Simulation summary

Within LAK on r²SCAN geometries, heavily doped InGaZnO4 (R3m) in which 3.1×10²¹ fluorine atoms per cm³ replace 6.25% of the oxygen atoms (crystal with Ga and Zn in separate layers, periodic array of neutral dopants, site beside 1 Ga and 3 Zn, at the undoped r2SCAN lattice, site symmetry 3m, no spin-orbit coupling) (remark: not checked against measurements; another form is close in energy, and other methods may prefer it) is found to have a doped-to-undoped band velocity ratio at the Fermi surface, corrected for supercell band folding of 1, a Bloch spectral weight of the unfolded band at the Fermi level EF of 97 %, a F band character at EF of 1.4 % and a replaced-atom character of the undoped band at the Fermi surface of 2.6 %.
Within HSE06 on r²SCAN geometries, F-doped In2O3 (Ia-3, 4.17% of O sites substituted, 1.9×10²¹ cm⁻³) (neutral dopants in a periodic supercell, undoped r2SCAN lattice parameters, without SOC) (remark: not checked against measurements) is found to have a doped-to-undoped band velocity ratio at the Fermi surface, corrected for supercell band folding of 1.02, a Bloch spectral weight of the unfolded band at the Fermi level EF of 98 %, a F band character at EF of 1.0 % and a replaced-atom character of the undoped band at the Fermi surface of 2.0 %.
Within LAK on r²SCAN geometries, SnO2:Zr (P42/mnm, 4.17% of the Sn sublattice, [Zr] = 1.1×10²¹ cm⁻³) (neutral dopants in a periodic supercell, undoped r2SCAN lattice parameters, without SOC) (remark: not checked against measurements) is found to have a conduction band velocity normalized to the undoped band's at the level one electron per dopant would reach (corrected for the dopant array's band folding) of 0.96, a conduction-band unfolding weight at the nominal Fermi energy for one electron per impurity of 95 %, a Zr character of the CB (at EF for 1 e⁻ per dopant) of 0.3 % and a fraction of the conduction band on the replaced host atom prior to doping, at the filling level for one electron per dopant of 2.3 %.
In2O3 (Ia-3) with Ga on 1.56% of the In sites (4.8×10²⁰ cm⁻³) (periodic array of neutral dopants, site beside 6 O, at the undoped r2SCAN lattice, site symmetry -3, no spin-orbit coupling) was studied in TASK on r²SCAN geometries (remark: not checked against measurements; another form is close in energy, and other methods may prefer it), where its conduction band velocity normalized to the undoped band's at the level one electron per dopant would reach (corrected for the dopant array's band folding) equals 1, its conduction-band unfolding weight at the nominal Fermi energy for one electron per impurity equals 100 %, its Ga character of the CB (at EF for 1 e⁻ per dopant) equals 0.7 % and its fraction of the conduction band on the replaced host atom prior to doping, at the filling level for one electron per dopant equals 0.9 %.
InGaZnO4 (R3m) with La on 25% of the Zn sites (3.1×10²¹ cm⁻³) (crystal with Ga and Zn in separate layers, periodic array of neutral dopants, at the undoped r2SCAN lattice, no spin-orbit coupling) was studied in TASK on r²SCAN geometries (remark: not checked against measurements), where its doped-to-undoped band velocity ratio at the Fermi surface, corrected for supercell band folding equals 0.98, its Bloch spectral weight of the unfolded band at the Fermi level EF equals 84 %, its La band character at EF equals 5.8 % and its replaced-atom character of the undoped band at the Fermi surface equals 1.9 %.
SiGe (F-43m) with Ga on 6.25% of the Ge sites (1.5×10²¹ cm⁻³) (ordered alloy, periodic array of neutral dopants, at the undoped r2SCAN lattice, no spin-orbit coupling) was studied in DFT (r2SCAN) (remark: not checked against measurements), where its doped-to-undoped band velocity ratio at the Fermi surface, corrected for supercell band folding equals 1, its Bloch spectral weight of the unfolded band at the Fermi level EF equals 86 %, its Ga band character at EF equals 7.9 % and its replaced-atom character of the undoped band at the Fermi surface equals 3.7 %.
heavily magnesium-doped GaN (P63mc, 2.78% of the gallium replaced, 1.2×10²¹ dopant atoms/cm³) (neutral dopants in a periodic supercell, undoped r2SCAN lattice parameters, without SOC) was studied in LAK on r²SCAN geometries (remark: not checked against measurements), where its doped-to-undoped band velocity ratio at the Fermi surface, corrected for supercell band folding equals 0.90, its Bloch spectral weight of the unfolded band at the Fermi level EF equals 82 %, its Mg band character at EF equals 0.8 % and its replaced-atom character of the undoped band at the Fermi surface equals 0.7 %.
Within DFT (r2SCAN), heavily doped InGaZnO4 (R3m) in which 3.1×10²¹ germanium atoms per cm³ replace 25% of the indium atoms (crystalline, Ga and Zn in distinct layers, ordered neutral dopants, lattice constants fixed at pristine r2SCAN values, SOC neglected) (remark: not checked against measurements) is found to have a doped-to-undoped band velocity ratio at the Fermi surface, corrected for supercell band folding of 0.99, a Bloch spectral weight of the unfolded band at the Fermi level EF of 89 %, a Ge band character at EF of 7.9 % and a replaced-atom character of the undoped band at the Fermi surface of 6.0 %.